Simulation summary

[r2SCAN] Pd2Ga2O7 (C2/m): magnetization M = 0.00 Bohr magnetons per atom
[r2SCAN] rock-salt ZnSe: magnetization M = 0.00 Bohr magnetons per atom
[r2SCAN] CaLa2O4 (I-42d): magnetization M = 0.00 Bohr magnetons per atom
[r2SCAN] PdAs2O6 (P-31m): magnetization M = 0.00 Bohr magnetons per atom
[r2SCAN] Be3As2 (P-1): magnetization M = 0.00 Bohr magnetons per atom
[PBEsol] NbSc3P4 (P6_3/mmc): magnetization M = 0.00 Bohr magnetons per atom
[r2SCAN] HfSb (P213): magnetization M = 0.00 Bohr magnetons per atom
[r2SCAN] IrSr4O6 (R-3c) (remark: the magnetic order is undecided): magnetization M = 0.09 Bohr magnetons per atom
[r2SCAN] CoZrGe (P-62m): magnetization M = 0.00 Bohr magnetons per atom
[r2SCAN] Ta2PaB3O12 (C2/c): magnetization M = 0.00 Bohr magnetons per atom
[HSEsol] alpha-GeSe (Pnma): magnetization M = 0.00 Bohr magnetons per atom
[optB86b-vdW] CdCl2O8 (P-3): magnetization M = 0.00 Bohr magnetons per atom
[r2SCAN] PbDy4Sb3 (Pm-3m) (remark: 4f moments left out): magnetization M = 0.00 Bohr magnetons per atom
[r2SCAN] NbZnMgO2F3 (Pmn2_1): magnetization M = 0.00 Bohr magnetons per atom
[PBEsol] NbSc3N4 (Pm-3m): magnetization M = 0.00 Bohr magnetons per atom
[PBEsol] InSnS2 (R-3m): magnetization M = 0.00 Bohr magnetons per atom
[r²SCAN+D4] C8H10BN (P2_1): magnetization M = 0.00 Bohr magnetons per atom
[r²SCAN+rVV10] ZrPbTl3Te4I (C2/c): magnetization M = 0.00 Bohr magnetons per atom
[r2SCAN] Ac4AsS3 (Cmmm): magnetization M = 0.00 Bohr magnetons per atom
[r²SCAN+rVV10] BiLiSe2 (P4_12_12): magnetization M = 0.00 Bohr magnetons per atom
[r2SCAN] BeBiSiBO6 (Pca2_1): magnetization M = 0.00 Bohr magnetons per atom
[r2SCAN] Ti3CaN4 (P6_3/mmc): magnetization M = 0.00 Bohr magnetons per atom
[r2SCAN] GaMgY (P6_3/mmc) (remark: the magnetic order is undecided): magnetization M = 0.10 Bohr magnetons per atom
[r2SCAN] ErLiSe2 (R-3m) (remark: 4f moments left out): magnetization M = 0.00 Bohr magnetons per atom
[r2SCAN] Cu4Ge11Te13 (Cm): magnetization M = 0.00 Bohr magnetons per atom
[PBEsol] NbTa2YO6 (Cmcm): magnetization M = 0.00 Bohr magnetons per atom
[r2SCAN] AlMo3C3 (Pm-3m): magnetization M = 0.00 Bohr magnetons per atom
[r2SCAN] Co2NiCaO6 (C2/m): magnetization M = 0.00 Bohr magnetons per atom
[LDA] SnLa2H (P4/nmm): magnetization M = 0.00 Bohr magnetons per atom
[r²SCAN+rVV10] Ag2HgCl4 (Cmmm): magnetization M = 0.00 Bohr magnetons per atom
[r2SCAN] Mg6Sr3Si5 (P6_3/m): magnetization M = 0.00 Bohr magnetons per atom
[r²SCAN+U] CrAl3Ca4SiBO14 (P1) (remark: the magnetic order is undecided): magnetization M = 0.08 Bohr magnetons per atom